DFT results

| compound | symmetry | case | measured | theory | result |
|---|---|---|---|---|---|
| CaBiCoO5 | P2_1/c | - | - | DFT-HSE06 | high-frequency dielectric constant ε_∞ 4.22; index of refraction 2.05; birefringence δ 0.425; normal-incidence reflectance below the band gap 0.119; electronic polarizability α_e 15.0 Å³ per formula unit |
| RhSi3P3 | P2_1 | holes | - | HSE06 + spin-orbit coupling | Seebeck coefficient at 900 K and a carrier concentration of 1e+18 cm⁻³ 700 μV K⁻¹; Seebeck coefficient at 900 K and a carrier concentration of 1e+19 cm⁻³ 502 μV K⁻¹; Seebeck coefficient at 900 K and a carrier concentration of 1e+20 cm⁻³ 305 μV K⁻¹; Seebeck coefficient at 900 K and a carrier concentration of 1e+21 cm⁻³ 122 μV K⁻¹ |
| ZrO2 (zirconia) | Pnma | - | - | DFT-r2SCAN | average vibrational frequency of the zirconium atoms 231 1/cm; average vibrational frequency of the oxygen atoms 456 1/cm |
| BaSr2In6O12 | P-6 | at 300 K | - | DFT-r2SCAN | median mean free path of heat carriers 30 nm; median group velocity of heat-carrying phonons 2.8 km/s; median relaxation time of heat-carrying phonons 8.9 ps |
| monoclinic barium disilicate | - | electron transport | - | r2SCAN + spin-orbit coupling | Seebeck coefficient at 600 K and a carrier concentration of 1e+18 cm⁻³ -491 μV K⁻¹; Seebeck coefficient at 600 K and a carrier concentration of 1e+19 cm⁻³ -295 μV K⁻¹; Seebeck coefficient at 600 K and a carrier concentration of 1e+20 cm⁻³ -122 μV K⁻¹ |
| ZrTiO4 | I41/a | - | ZrTiO4 (Pbcn): refractive index 2.2 (film, at 500 nm) | DFT-r2SCAN | high-frequency dielectric constant ε_∞ 5.51; ionic contribution to the dielectric constant 24.4; index of refraction 2.35; birefringence δ 0.185; normal-incidence reflectance below the band gap 0.162; electronic polarizability α_e 9.25 Å³ per formula unit |
| SrZrSi2O7 | C2 | - | - | DFT-r2SCAN | 11 component of the elastic stiffness tensor in Voigt notation 288 GPa; 12 component of the elastic stiffness tensor in Voigt notation 87.2 GPa; 13 component of the elastic stiffness tensor in Voigt notation 103 GPa; 22 component of the elastic stiffness tensor in Voigt notation 189 GPa; 23 component of the elastic stiffness tensor in Voigt notation 120 GPa; 33 component of the elastic stiffness tensor in Voigt notation 212 GPa |
| RbBO2 (rubidium metaborate) | R-3c | - | - | DFT-r2SCAN | rms atomic displacement of rubidium per Cartesian direction at 0 K 0.052 Å; rms atomic displacement of boron per Cartesian direction at 0 K 0.060 Å; rms atomic displacement of oxygen per Cartesian direction at 0 K 0.069 Å |